Computed values

formula  symmetry  theory  result
Cu2GaSeS2  Cc  DFT (r2SCAN)  states at the Fermi level 0.49 per eV per atom
CaGa2Sn  P4/mmm  DFT (r2SCAN)  elastic constant (C11) 71.8 GPa; elastic constant (C12) 43.9 GPa; elastic constant (C13) 33.4 GPa; elastic constant (C33) 81.9 GPa; elastic constant (C44) 22.1 GPa; elastic constant (C66) 22.2 GPa
RbAg2PS4  I-42m  r²SCAN+rVV10 shifted to the HSE06 gap  theoretical onset above band gap 1.13 eV; onset of direct absorption at 10 per μm 3.84 eV; direct absorption at 589 nm 0.00 per μm; efficiency of an ideal solar cell 0.5 μm thick by direct absorption 1.4 %
NaYbSe2  R-3m  DFT (r2SCAN)  interband ε2 (0.5 eV) 5.8; interband ε2 (0.75 eV) 6.5; interband ε2 (1 eV) 4.4; interband ε2 (1.25 eV) 1.9; interband ε2 (1.5 eV) 3.2; interband ε2 (2 eV) 0.73